Calculated properties

Within r2SCAN+rVV10, reconstructed bare β-Ga2O3(010) after substitution of Br for O (5.1 O sites per nm², 2 Br per site) (A = 1.37 nm² per surface cell) (remark: a rebuilt layer, which a real surface needn't reach; from a provisional projection) is found to have a mean Br-Ga ICOHP for added Br bonded to 1 Ga of -6.62 eV and an ICOBI bond index of the Br–Ga bonds, averaged over added Br with Ga coordination number 1 of 0.94.